DFT results

## P-4m2 GaAlAs2 doped with 1.4×10²¹ cm⁻³ Be (12.5% of the Al sites), neutral dopants arranged periodically in an ordered alloy, fixed undoped r2SCAN cell, without spin-orbit interaction
r2SCAN results
remark: the same calculation in HSE06 missed its lab check
calculated carrier-induced bandgap shift at matched hole density (undoped host, uniform neutralising background): 0.026 eV
optical band gap widening (undoped host, same hole concentration, jellium background): 0.409 eV
m*_h,opt of the undoped host at matched carrier density with jellium compensation: 0.514 mₑ
unscreened ħω_p (undoped host, same hole concentration in jellium): 1.92 eV

## anatase TiO2 (I41/amd) with Cl/(Cl+O) = 1.56% (9.1×10²⁰ cm⁻³), periodic array of neutral dopants, undoped r2SCAN lattice, site symmetry m, no SOC
r2SCAN results
remark: the same calculation in HSE06 missed its lab check; another form is close in energy, and other methods may prefer it
calculated E_g(charged) − E_g(neutral) for the undoped host with as many extra electrons in jellium: 0.042 eV
conductivity effective mass of the undoped host with an equal electron concentration in jellium: 0.880 mₑ
unscreened plasma frequency of the undoped host with the same number of electrons in a jellium background: 1.20 eV

## tin-doped c-BN (F-43m) (Sn on 1.56% of B sites, 1.3×10²¹ Sn atoms per cm³), periodically doped with neutral impurities, r2SCAN cell parameters from before doping, excluding SOC
HSE06 on r2SCAN geometries results
remark: this method missed its lab check
calculated E_g(charged) − E_g(neutral) for the undoped host with as many extra electrons in jellium: -0.063 eV
conductivity effective mass of the undoped host with an equal electron concentration in jellium: 0.400 mₑ
unscreened plasma frequency of the undoped host with the same number of electrons in a jellium background: 2.14 eV

## AlAs:Ge (F-43m, [Ge] = 1.4×10²¹ cm⁻³, 6.25% of the As sublattice), periodically doped with neutral impurities, r2SCAN cell parameters from before doping, excluding SOC
r2SCAN results
remark: the same calculation in HSE06 missed its lab check
calculated carrier-induced bandgap shift at matched hole density (undoped host, uniform neutralising background): 0.049 eV
m*_h,opt of the undoped host at matched carrier density with jellium compensation: 0.583 mₑ
unscreened ħω_p (undoped host, same hole concentration in jellium): 1.80 eV

## heavily doped InSb (F-43m) with 1.56% substitution of Sb by C ([C] = 2.3×10²⁰ cm⁻³), neutral dopants in a periodic supercell, lattice constants fixed at the undoped r2SCAN+rVV10 values, without SOC
LAK on r2SCAN geometries results
remark: the same calculation in HSE06 missed its lab check
calculated carrier-induced bandgap shift at matched hole density (undoped host, uniform neutralising background): -0.001 eV
optical band gap widening (undoped host, same hole concentration, jellium background): 0.268 eV
m*_h,opt of the undoped host at matched carrier density with jellium compensation: 0.371 mₑ
unscreened ħω_p (undoped host, same hole concentration in jellium): 0.915 eV

## heavily doped GaSb (F-43m) with 3.12% substitution of Ga by Zn ([Zn] = 5.5×10²⁰ cm⁻³), neutral dopants in a periodic supercell, lattice constants fixed at the undoped r2SCAN+rVV10 values, without SOC
LAK on r2SCAN geometries results
remark: the same calculation in HSE06 missed its lab check
calculated carrier-induced bandgap shift at matched hole density (undoped host, uniform neutralising background): -0.005 eV
optical band gap widening (undoped host, same hole concentration, jellium background): 0.466 eV
m*_h,opt of the undoped host at matched carrier density with jellium compensation: 0.326 mₑ
unscreened ħω_p (undoped host, same hole concentration in jellium): 1.52 eV

## BP:Si (F-43m, [Si] = 1.3×10²¹ cm⁻³, 3.12% of the B sublattice), periodically doped with neutral impurities, r2SCAN cell parameters from before doping, excluding SOC
LAK on r2SCAN geometries results
remark: the same calculation in HSE06 missed its lab check
calculated E_g(charged) − E_g(neutral) for the undoped host with as many extra electrons in jellium: -0.011 eV
conductivity effective mass of the undoped host with an equal electron concentration in jellium: 0.416 mₑ
unscreened plasma frequency of the undoped host with the same number of electrons in a jellium background: 2.11 eV

## Be-substituted GaAlAs2 (P-4m2, 6.25% of Ga atoms replaced, dopant density 6.8×10²⁰ cm⁻³), neutral dopants arranged periodically in an ordered alloy, fixed undoped r2SCAN cell, without spin-orbit interaction
r2SCAN results
remark: the same calculation in HSE06 missed its lab check
calculated carrier-induced bandgap shift at matched hole density (undoped host, uniform neutralising background): 0.013 eV
optical band gap widening (undoped host, same hole concentration, jellium background): 0.275 eV
m*_h,opt of the undoped host at matched carrier density with jellium compensation: 0.486 mₑ
unscreened ħω_p (undoped host, same hole concentration in jellium): 1.39 eV

## wurtzite CdSe (P63mc) with an Al-for-Cd substitution level of 2.78%, 4.9×10²⁰ per cm³, neutral dopants in a periodic supercell, lattice constants fixed at the undoped r2SCAN+rVV10 values, without SOC
HSE06 on r2SCAN geometries results
remark: this method missed its lab check
calculated E_g(charged) − E_g(neutral) for the undoped host with as many extra electrons in jellium: -0.058 eV
absorption-edge upshift ΔE (undoped host + jellium, same electron concentration n): 1.222 eV
conductivity effective mass of the undoped host with an equal electron concentration in jellium: 0.312 mₑ
unscreened plasma frequency of the undoped host with the same number of electrons in a jellium background: 1.47 eV

## wurtzite CdSe (P63mc) with Al on 1.39% of the Cd sites (2.4×10²⁰ cm⁻³), periodic array of neutral dopants, at the undoped r2SCAN+rVV10 lattice, no spin-orbit coupling
TASK on r2SCAN geometries results
remark: the same calculation in HSE06 missed its lab check
calculated E_g(charged) − E_g(neutral) for the undoped host with as many extra electrons in jellium: -0.020 eV
absorption-edge upshift ΔE (undoped host + jellium, same electron concentration n): 0.759 eV
conductivity effective mass of the undoped host with an equal electron concentration in jellium: 0.274 mₑ
unscreened plasma frequency of the undoped host with the same number of electrons in a jellium background: 1.11 eV

## Zn2SnO4 (P4122) with 12.5% Ce substitution for Zn (3.1×10²¹ cm⁻³), neutral dopant in a periodic supercell, site coordinated by 4 O, undoped r2SCAN lattice parameters, without SOC
TASK on r2SCAN geometries results
remark: the same calculation in HSE06 missed its lab check
calculated E_g(charged) − E_g(neutral) for the undoped host with as many extra electrons in jellium: -0.104 eV
absorption-edge upshift ΔE (undoped host + jellium, same electron concentration n): 1.738 eV
conductivity effective mass of the undoped host with an equal electron concentration in jellium: 0.605 mₑ
unscreened plasma frequency of the undoped host with the same number of electrons in a jellium background: 2.65 eV

## heavily doped InSb (F-43m) with 6.25% substitution of In by Be ([Be] = 9.0×10²⁰ cm⁻³), neutral dopants in a periodic supercell, lattice constants fixed at the undoped r2SCAN+rVV10 values, without SOC
LAK on r2SCAN geometries results
remark: the same calculation in HSE06 missed its lab check
calculated carrier-induced bandgap shift at matched hole density (undoped host, uniform neutralising background): -0.004 eV
optical band gap widening (undoped host, same hole concentration, jellium background): 0.595 eV
m*_h,opt of the undoped host at matched carrier density with jellium compensation: 0.408 mₑ
unscreened ħω_p (undoped host, same hole concentration in jellium): 1.75 eV